First-principles data

Task: estimate the r2SCAN+rVV10 result for the reaction P-O + H2S → P-SH + H-O of one molecule with one P-O bond in amorphous Si28B6P4O75 (BPSG, 3 B : 2 P : 14 Si) (product of attack on P bonded to 4 O at one representative 1.57 Å bond, leaving O bonded to 1 P and 1 Si, 123° bond angle at that O) (remark: the glass is a bond-switching model).
Answer: distance of the departing oxygen atom from the attacked phosphorus atom 2.64 Å, r(P_attacked–S_molecule) 2.07 Å, distance d(S–H) between the molecule's S and the H being transferred 2.88 Å and distance between the leaving O and the transferred H 0.97 Å